Computed values

initially bare Ag(111), after adsorbing 3.5 N per nm² (0.86 nm² cell) was studied in r2SCAN+rVV10 (remark: a rebuilt layer, which a real surface needn't reach; from a provisional projection), where its average N–Ag ICOHP of added N bonded to 4 Ag equals -2.40 eV and its mean N-Ag bond order (ICOBI) for added N bonded to 4 Ag equals 0.37. Within LAK on r2SCAN geometries, an O atom (bonded to 1 In and 3 Zn; 3.75 Å from the defect) at an O vacancy holding one H (charge +1; as H on metal; the missing O was bonded to 1 In and 3 Zn; nearest metals Zn at 2.0 Å, In at 2.2 Å, Zn at 2.3 Å, In at 3.0 Å and Zn at 3.1 Å) in In-Zn-O in the amorphous phase (In:Zn at. ratio 1:1) (remark: such values missed their lab check; a learned potential made the glass; includes a lasting rearrangement of the glass) is found to have a ¹⁷O C_Q of 1.98 MHz. An O atom (bonded to 1 In and 2 Ga at 1.84 to 2.18 Å) in In-Ga-O in the amorphous phase (In:Ga at. ratio 1:5) (melt-quench model no. 3, without defects) was studied in LAK on r2SCAN geometries (remark: such values missed their lab check; a learned potential made the glass), where its ¹⁷O C_Q equals -5.34 MHz. the reaction Sc(MeCp)3* → Sc(cyclo[C(CH2)CHCHCHCH])(MeCp)2* + H* on Sc/Si-terminated ScSi(010) (axes c < a < b) was studied in optB88-vdW//rev-vdW-DF2 (remark: the same calculation in rev-vdW-DF2 missed its lab check), where its energy of the activated complex relative to the reactant in the gas phase equals -1.17 eV. A surface Si atom (bonded to 3 Si, and to Cl of the adsorbate; 1.2 Å below the adsorbate-free surface's top heavy atom) beside reacted ZrCl4 (split into Cl3Zr (on Si) and Cl (on Si)) on (2×2) adatom and rest-atom reconstruction of bare Si(111) (coverage 0.65 × 10¹⁴ cm⁻²) was studied in r2SCAN+rVV10 (remark: the real surface's full reconstruction is left out; other products may be lower), where its d(Si–Si) equals 2.34 Å and its length of the Si-Cl bond to the adsorbed species equals 2.09 Å. diffusion of the pair of substitutional Sb and a vacancy on Si sites along the (011) twin boundary in C54 TiSi2 (with a the shortest axis and c the longest) was studied in DFT (PBEsol) (remark: not checked against measurements), where its point-defect segregation energy from bulk TiSi2 (negative if exothermic) equals -1.06 eV. aq. HO2⁻ oxidation of SiF3-Ge(GeH3)3 (Si-Ge bond, cluster model for SiGe) (3 additional explicit water molecules, 1 M etchant, stepwise oxidation) was studied in ωB97M-V/C-PCM//B3LYP-D4 (remark: this method missed its lab check; no saddle was found, so a constrained structure stands in for it), where its free energy of the Si–O bond-forming transition state TS1 relative to the isolated reactants at 25 °C equals 30.3 kJ/mol. A C atom (in C2H6Al; bonded to 3 H and Al; one of 2 alike) of the adsorbed product of the step O-H* + AlMe3 → O-AlMe2* + CH4 on dehydrated amorphous SiO2 with strained, exposed Si sites and 1.4 free OH/nm² (coverage 0.69 × 10¹⁴ cm⁻²) was studied in PBEsol ΔSCF on r2SCAN+rVV10 geometries (remark: its lab check passed, but had no case like this; one small patch, and a learned potential made the glass; the surface is metastable, as it has a lower form; the product may have lower forms), where its C 1s binding energy (referenced to the vacuum level of the adsorbate-free surface, calibrated to one measured line) equals 288.73 eV. The band of the torsion of OH bonded to Si (mixed with the bend of OH bonded to Hf and Si; one mode per cell) at the reacting site after the step O-H* + HfCl4 → O-HfCl3* + HCl on 4H-SiC(0001) with one Si–OH bond at every outermost Si atom (cell area 1.0 nm²) was studied in DFT (PBEsol) (remark: an idealized termination; the product may have lower forms), where its harmonic wavenumber equals 695 cm-1. ZrO2 (Pca2₁) doped with Sn at 6.25% of the cation sublattice (ε_xx = ε_yy = 0% referred to the polar phase's (001) plane, this phase's own lowest-energy orientation, one SQS realization, Zr30Sn2O64) was studied in DFT (PBEsol) (remark: not checked against measurements), where its smallest of the three pseudocubic lattice parameters equals 5.048 Å, its intermediate pseudocubic lattice constant equals 5.074 Å and its longest pseudocubic lattice constant equals 5.263 Å. Within r2SCAN+rVV10, ferroelectric orthorhombic (Pca2_1) Hf0.5Zr0.5O2 with 3.12% uncompensated oxygen vacancies (per O site) ((111) film, 0% biaxial strain, one Hf16Zr16O62 SQS, lowest-barrier unconstrained switching path found, 32 f.u.) is found to have a cell volume per cation at the saddle point of 33.21 Å3 and a calculated bandgap (at the transition state) of 1.92 eV. An O atom (neighbours Ga at 1.87 Å (which has 4 O), In at 2.11 Å (4 O), In at 2.12 Å (5 O); 3.29 Å from the defect) at an O vacancy (charge 0; the missing O was bonded to 3 In and 1 Ga; nearest metals In at 1.6 Å, In at 2.2 Å, In at 2.5 Å, Ga at 2.6 Å and Zn at 3.4 Å) in amorphous InGaZnO4 with a low mass density of 4.75 g cm⁻³ was studied in r2SCAN with half a core hole (remark: such values missed their lab check; a learned potential made the glass), where its O K-edge absorption onset shift relative to the same atom without the defect equals -0.69 eV and its O K-edge XAS centroid shift vs. the same atom in the defect-free structure equals 0.34 eV.